formula; symmetry; method; lightness in the CIE L*a*b* color space; CIE a*; colour coordinate b*; C* value in CIELAB color space
YCoAl2; No. 63; DFT-r2SCAN; 77; 1; -2; 3